DFT results

Ir$_2$Cu$_3$Al$_5$ (space group C2/m) by r²SCAN => mean density of states in a window of roughly ±0.4 eV centred on E$_F$ 0.297 states/eV per atom
ZrPdTe$_4$ (space group P-3m1), neutral palladium monovacancy, pure-element reservoirs, 24-atom supercell by OFR2 (remark: doubtful: it includes the strain energy of another functional's geometry) => ΔE$_f$ 2.41 eV
SrCaNi$_4$F$_{12}$ (space group C2/m) by BLYP => maximum atom-resolved spin moment 1.683 μB
W$_3$MoCu$_2$Al$_{10}$ (space group P4/mmm) by r2SCAN+SOC => mean density of states in a window of roughly ±0.4 eV centred on E$_F$ 0.128 states/eV per atom
Zn$_2$VO$_4$ (space group C2/m), (100) slab, 5.1 Å thick by GGA-PBEsol => magnetic moment 0.14 μB/atom
La$_6$RhSn$_2$ (space group P-62m) by HSE06 => mean density of states in a window of roughly ±0.2 eV centred on E$_F$ 1.081 states/eV per atom
ZrTiIr$_2$Co$_2$Zn$_2$ (space group P-4m2), substitutional scandium impurity at the titanium site, 1 out of 4 by HSE06 (remark: doubtful: the average over energy may be far from the value at the Fermi level itself, and can even change the other way) => mean density of states in a window of roughly ±0.4 eV centred on E$_F$ 0.166 states/eV per atom
La$_6$Sn$_2$Te$_3$S (space group P-1), neutral interstitial hydrogen, pure-element reservoirs, 36-atom supercell by MACE-MPA-0 (machine-learned potential) => ΔE$_f$ -0.27 eV
SnSeTe (space group C2/m), (100) surface, 17.5 Å film by HSE06 => computed E$_g$ 0.00 eV
Rb2TlFeO4 (space group I-4, tetragonal) by rSCAN (remark: not the ground state) => magnetic moment 0.62 μB/atom
RbMnVCl6 (space group P312), (11-20) surface, 12.6 Å film by SevenNet-l3i5 (machine-learned potential) => surface energy per unit area 0.13 J m⁻²
LuTeH (space group P-6m2), (11-20) slab, 7.7 Å thick by SCAN+rVV10 (remark: doubtful: it includes the strain energy of another functional's geometry) => surface energy per unit area 0.89 J m⁻²
Ba$_2$Ag$_3$GaAl$_4$ (space group P-4m2), substitutional magnesium impurity at the silver site (4-fold site), with 16.7% magnesium by BEEF-vdW => mean density of states in a window of roughly ±0.4 eV centred on E$_F$ 0.581 states/eV per atom
SrAuP, (100) slab, thickness t ≈ 8 Å (ordered-cell indices), Hg substitution at the outermost Au sites by MS1 => mean density of states in a window of roughly ±0.2 eV centred on E$_F$ 0.449 states/eV per atom
NiCuSb2 (space group P-3m1), (11-20) surface, 8.1 Å film by MACE-MPA-0 (machine-learned potential) => surface energy per unit area 0.70 J m⁻²
KNaTl$_2$O$_2$ (space group Cm) by r2SCAN+D3(BJ)-ATM => direction-averaged hole mass m$_h$ (harmonic mean) 1.451 m₀